r2SCAN predicts that Fe2Rh3Zn (P4/mmm) has an electrons per atom (filled shells, Fe 3d) of 6.4, a band centre from the Fermi level (filled shells, Fe 3d) of -4.11 eV, an electrons per atom (filled shells, Rh 4d) of 8.5, a band centre from the Fermi level (filled shells, Rh 4d) of -2.95 eV, an electrons per atom (filled shells, Zn 3d) of 10 and a band centre from the Fermi level (filled shells, Zn 3d) of -7.23 eV.

r2SCAN+rVV10 gives C13H18ClNO (P-1) an electrons per atom (filled shells, C 2p) of 2.9, a band centre from the valence band top (filled shells, C 2p) of -4.11 eV, an electrons per atom (filled shells, H 1s) of 0.7, a band centre from the valence band top (filled shells, H 1s) of -4.87 eV, an electrons per atom (filled shells, O 2p) of 4.6 and a band centre from the valence band top (filled shells, O 2p) of -2.67 eV.

r2SCAN+rVV10 predicts that NaTl2SnCl5 (Cmc21) has an electrons per atom (filled shells, Tl 6s) of 2.0, a band centre from the valence band top (filled shells, Tl 6s) of -3.50 eV, an electrons per atom (filled shells, Tl 6p) of 0.7, an electrons per atom (filled shells, Sn 5s) of 1.9, a band centre from the valence band top (filled shells, Sn 5s) of -4.64 eV and an electrons per atom (filled shells, Sn 5p) of 1.3.

r2SCAN+U predicts that monoclinic Sn5Cr3Li4O16 (#8) has an electrons per atom (filled shells, Cr 3d) of 4.1, a band centre from the Fermi level (filled shells, Cr 3d) of -4.59 eV, an electrons per atom (filled shells, Sn 5s) of 0.7, a band centre from the Fermi level (filled shells, Sn 5s) of -9.62 eV, an electrons per atom (filled shells, Sn 5p) of 0.9 and a band centre from the Fermi level (filled shells, Sn 5p) of -7.45 eV.

r2SCAN gives orthorhombic ordered Mg0.5Zn0.5Al2 (#47) an electrons per atom (filled shells, Zn 3d) of 9.9, a band centre from the Fermi level (filled shells, Zn 3d) of -7.90 eV, an electrons per atom (filled shells, Al 3p) of 2.4 and a band centre from the Fermi level (filled shells, Al 3p) of -4.06 eV.

r2SCAN+U gives monoclinic Co2Ca3Si4O14 (#15) an electrons per atom (filled shells, Co 3d) of 6.9, a band centre from the valence band top (filled shells, Co 3d) of -3.94 eV, an electrons per atom (filled shells, Si 3p) of 0.9, a band centre from the valence band top (filled shells, Si 3p) of -5.36 eV, an electrons per atom (filled shells, O 2p) of 5.2 and a band centre from the valence band top (filled shells, O 2p) of -3.49 eV.

r2SCAN predicts that monoclinic Ca4CmO(BO3)3 (#8) has an electrons per atom (filled shells, Cm 6d) of 1.2, a band centre from the valence band top (filled shells, Cm 6d) of -3.16 eV, an electrons per atom (filled shells, Cm 5f) of 7.1, a band centre from the valence band top (filled shells, Cm 5f) of -0.76 eV, an electrons per atom (filled shells, B 2p) of 1.1 and a band centre from the valence band top (filled shells, B 2p) of -4.92 eV.

r2SCAN predicts that cubic GaCuPdZr (#216) has an electrons per atom (filled shells, Zr 4d) of 3.1, a band centre from the Fermi level (filled shells, Zr 4d) of -2.60 eV, an electrons per atom (filled shells, Pd 4d) of 9.2, a band centre from the Fermi level (filled shells, Pd 4d) of -3.76 eV, an electrons per atom (filled shells, Cu 3d) of 9.7 and a band centre from the Fermi level (filled shells, Cu 3d) of -3.27 eV.

r2SCAN gives monoclinic V2MnTe4 (#12) an electrons per atom (filled shells, Te 5p) of 4.6 and a band centre from the Fermi level (filled shells, Te 5p) of -3.21 eV.

r2SCAN predicts that tetragonal Ga5RuMg4 (#107) has an electrons per atom (filled shells, Ru 4d) of 7.7, a band centre from the Fermi level (filled shells, Ru 4d) of -2.45 eV, an electrons per atom (filled shells, Ga 4s) of 1.3, a band centre from the Fermi level (filled shells, Ga 4s) of -6.26 eV, an electrons per atom (filled shells, Ga 4p) of 2.5 and a band centre from the Fermi level (filled shells, Ga 4p) of -3.22 eV.

r2SCAN+rVV10 gives orthorhombic Sr6SbS4 (#63) an electrons per atom (filled shells, Sb 5s) of 1.8, a band centre from the Fermi level (filled shells, Sb 5s) of -9.08 eV, an electrons per atom (filled shells, Sb 5p) of 4.9, a band centre from the Fermi level (filled shells, Sb 5p) of -2.22 eV, an electrons per atom (filled shells, S 3p) of 5.4 and a band centre from the Fermi level (filled shells, S 3p) of -4.14 eV.

r2SCAN+U predicts that cubic InMnF3 (#221) has an electrons per atom (filled shells, Mn 3d) of 5.1, a band centre from the valence band top (filled shells, Mn 3d) of -1.50 eV, an electrons per atom (filled shells, In 5s) of 1.9, a band centre from the valence band top (filled shells, In 5s) of -1.41 eV, an electrons per atom (filled shells, In 5p) of 0.5 and a band centre from the valence band top (filled shells, In 5p) of -4.07 eV.

r2SCAN predicts that cubic Ga2Ni6Sm3 (#229) has an electrons per atom (filled shells, Sm 5d) of 2.4, a band centre from the Fermi level (filled shells, Sm 5d) of -2.45 eV, an electrons per atom (filled shells, Ni 3d) of 8.9, a band centre from the Fermi level (filled shells, Ni 3d) of -2.00 eV, an electrons per atom (filled shells, Ga 4s) of 1.2 and a band centre from the Fermi level (filled shells, Ga 4s) of -7.28 eV.

r2SCAN+U+rVV10 gives Mn3SeI7 (P3m1) an electrons per atom (filled shells, Mn 3d) of 5.2, a band centre from the Fermi level (filled shells, Mn 3d) of -4.26 eV, an electrons per atom (filled shells, Se 4p) of 4.6, a band centre from the Fermi level (filled shells, Se 4p) of -2.58 eV, an electrons per atom (filled shells, I 5p) of 5.3 and a band centre from the Fermi level (filled shells, I 5p) of -2.12 eV.

r2SCAN predicts that monoclinic WLaON2 (#14) has an electrons per atom (filled shells, O 2p) of 4.9, a band centre from the Fermi level (filled shells, O 2p) of -5.33 eV, an electrons per atom (filled shells, N 2p) of 4.0 and a band centre from the Fermi level (filled shells, N 2p) of -4.54 eV.

r2SCAN+rVV10 predicts that Ca6PoSe5 (C2/m) has an electrons per atom (filled shells, Po 6p) of 5.4, a band centre from the valence band top (filled shells, Po 6p) of -1.18 eV, an electrons per atom (filled shells, Se 4p) of 5.4 and a band centre from the valence band top (filled shells, Se 4p) of -1.88 eV.

r2SCAN gives Hf4C2BiSb (P-6m2) an electrons per atom (filled shells, Hf 5d) of 3.0, an electrons per atom (filled shells, C 2p) of 3.3, a band centre from the Fermi level (filled shells, C 2p) of -3.85 eV, an electrons per atom (filled shells, Bi 6s) of 1.7, a band centre from the Fermi level (filled shells, Bi 6s) of -11.79 eV and an electrons per atom (filled shells, Bi 6p) of 3.4.

r2SCAN gives orthorhombic In3Au2IrZr2Hf (#38) an electrons per atom (filled shells, Hf 5d) of 2.9, a band centre from the Fermi level (filled shells, Hf 5d) of -2.31 eV, an electrons per atom (filled shells, Zr 4d) of 3.0, a band centre from the Fermi level (filled shells, Zr 4d) of -2.02 eV, an electrons per atom (filled shells, Ir 5d) of 8.0 and a band centre from the Fermi level (filled shells, Ir 5d) of -2.86 eV.

r2SCAN predicts that cubic Be13Hf (#226) has an electrons per atom (filled shells, Hf 5d) of 2.8 and a band centre from the Fermi level (filled shells, Hf 5d) of -2.43 eV.

r2SCAN+rVV10 predicts that orthorhombic Tl2KCl3 (#71) has an electrons per atom (filled shells, K 3p) of 6.0, a band centre from the valence band top (filled shells, K 3p) of -12.23 eV, an electrons per atom (filled shells, Tl 6s) of 1.9, a band centre from the valence band top (filled shells, Tl 6s) of -3.37 eV, an electrons per atom (filled shells, Tl 6p) of 0.8 and an electrons per atom (filled shells, Cl 3p) of 5.6.

r2SCAN gives Y3Rh2IrIn3 (P-62m) an electrons per atom (filled shells, Y 4d) of 2.0, a band centre from the Fermi level (filled shells, Y 4d) of -2.37 eV, an electrons per atom (filled shells, Rh 4d) of 8.5, a band centre from the Fermi level (filled shells, Rh 4d) of -2.20 eV, an electrons per atom (filled shells, Ir 5d) of 8.1 and a band centre from the Fermi level (filled shells, Ir 5d) of -2.37 eV.

r2SCAN predicts that tetragonal Bi2NdO4Cl (#123) has an electrons per atom (filled shells, O 2p) of 4.9, a band centre from the valence band top (filled shells, O 2p) of -2.00 eV, an electrons per atom (filled shells, Cl 3p) of 5.6 and a band centre from the valence band top (filled shells, Cl 3p) of -1.73 eV.

r2SCAN+rVV10 gives C5H14AsF3O2P2 (P-1) an electrons per atom (filled shells, As 4p) of 1.4, a band centre from the valence band top (filled shells, As 4p) of -4.42 eV, an electrons per atom (filled shells, P 3p) of 1.7, a band centre from the valence band top (filled shells, P 3p) of -4.31 eV, an electrons per atom (filled shells, O 2p) of 5.0 and a band centre from the valence band top (filled shells, O 2p) of -2.00 eV.

r2SCAN+rVV10 gives monoclinic PaOAt3 (#12) an electrons per atom (filled shells, Pa 6d) of 2.0, a band centre from the valence band top (filled shells, Pa 6d) of -3.60 eV, an electrons per atom (filled shells, Pa 5f) of 1.6, a band centre from the valence band top (filled shells, Pa 5f) of -2.20 eV, an electrons per atom (filled shells, O 2p) of 4.5 and a band centre from the valence band top (filled shells, O 2p) of -5.23 eV.